Task: estimate the r2SCAN+rVV10 result for La6FeAs2 [#189].
Answer: bulk modulus 49 GPa

Q: What does r2SCAN+U+rVV10 give for Rb5CrCl8 [#65]?
A: The magnetisation is 0.067 T.

Q: What does r2SCAN give for YRhTe [#216]?
A: The electron density of states mass is 0.20 m_e, the effective density of conduction states at 300 K is 2.2e+18 per cm³, the distance to the next conduction band is 0.53 eV, the hole mass is 0.23 m_e, the hole density of states mass is 0.74 m_e and the effective density of valence states at 300 K is 1.6e+19 per cm³.

Task: estimate the r2SCAN result for Ni15CuGe4 [#123].
Answer: mean Bader basin volume (Ni) 10.7 Å³, mean Bader basin volume (Cu) 10.6 Å³ and mean Bader basin volume (Ge) 12.3 Å³